Calculated properties

Compound  Symmetry  System  Method  Remark  Result  measured
CuAu-ordered AlGaN2  -  -  rSCAN  -  theoretical band gap 3.49 eV  -
Ta3Ge2Si4  -  (001)-oriented film, thickness ≈ 13 Å, indexed as {0001} in the underlying hexagonal cell  DFT-PBEsol  -  lattice constant a 4.813 Å; lattice constant b 8.363 Å; mean distance to the nearest neighbour 2.564 Å; height between the outermost atoms 11.34 Å  -
Y6Sc6In3Si2N13  Cm  small pair separation  DFT-r2SCAN  doubtful: it includes the strain energy of another functional's geometry  interaction energy of the pair (negative for attraction) -3.980 eV  -
Al6C3SeS2  P31m  -  HSEsol  -  theoretical smallest direct gap 2.728 eV  -
Cd2Zn8S8TeSe  Pm  -  DFT-PBEsol  -  mean electron mass 0.14 m_e  -
BiSbSeTe2  -  2D sheet  DFT-r2SCAN  -  ionization energy 5.35 eV  -
(100)-oriented ε-Cu3Sn surface  Pmmn  thickness t = 6.4 Å  DFT-r2SCAN  doubtful: it includes the strain energy of another functional's geometry  surface energy 1.00 J/m2  -
(11-20)-oriented wurtzite aluminum nitride surface  P63mc  thickness t = 6.3 Å  HSE06@PBE  -  theoretical band gap 4.02 eV  bulk AlN (P63mc): band gap = 6.1 eV
4H-tin diselenide  -  Nb_{Sn} defect, biaxial ε∥ = -3% on (0001), doping level 1/8  DFT (LDA)  doubtful: the moment doesn't fit the electron count, so bands are partly filled on this k-mesh  net spin moment of the cell 0.754 μB; largest spin moment on one atom 0.205 μB  -
Zn3CdS2Se2  Fmm2  -  PET-OMat-S (machine-learned potential)  -  shear modulus (Hill average) 26.19 GPa; Young's modulus (Hill average) 68.33 GPa; highest zone-centre vibration of the computed cell 291.2 cm⁻¹; energy of mixing from Cd2SSe and Zn2SSe in the P-4m2 structure 8.399 meV/atom  -
(110)-oriented zinc blende boron phosphide surface  F-43m  thickness t = 9.6 Å  WC  -  electron affinity 5.13 eV  -
SnSiGe2  P-4m2  -  DFT (LDA)  -  volume 23.7 Å³/atom  -
(11-20)-oriented CuPt-ordered InGaSb2 surface  -  thickness t = 8.9 Å  PET-OMat-S (machine-learned potential)  -  surface energy 0.36 J/m2  -
rock-salt MgS  Fm-3m  (001) surface, 13.1 Å film  DFT-r2SCAN  doubtful: it includes the strain energy of another functional's geometry  surface energy 0.51 J/m2  -
(110)-oriented CoCuAl surface  F-43m  thickness t = 5.8 Å  DFT-PBEsol  -  surface energy 1.62 J/m2  -
(100)-oriented In4GaSb5 surface  I-4m2  thickness t = 7.0 Å  MACE-MPA-0 (machine-learned potential)  -  surface energy 0.41 J/m2  -